r²SCAN predicts that Y3Fe2Sn4 (space group P-1) has a bulk modulus of 74 GPa.

r²SCAN gives tetragonal Pd5Ag2Bi (space group I4/mmm) a bulk modulus of 141 GPa.

r²SCAN+U predicts that trigonal MnRhTeO6 (space group P-31c) has a bulk modulus of 116 GPa.

r²SCAN+rVV10 gives Ca3MgSe4 (space group P4/mmm) a bulk modulus of 56 GPa.

r²SCAN gives tetragonal PdCu2Al3 (space group P4/mmm) a bulk modulus of 146 GPa.

r²SCAN+rVV10 gives AsSeS (space group C2/m) a bulk modulus of 30 GPa.

r²SCAN predicts that hexagonal LaRh2Zn3 (space group P6/mmm) has a bulk modulus of 118 GPa.

r²SCAN predicts that Y3Pd2Ga4 (space group C2/m) has a bulk modulus of 92 GPa.

r²SCAN+rVV10 gives monoclinic Ba2GeAsN (space group P21/m) a bulk modulus of 46 GPa.

r²SCAN predicts that orthorhombic MgRhP (space group Pnma) has a bulk modulus of 145 GPa.

r²SCAN predicts that MgMnScS4 (space group C2/c) has a bulk modulus of 72 GPa.

r²SCAN predicts that PdAu2Zn3 (space group P4/mmm) has a bulk modulus of 141 GPa.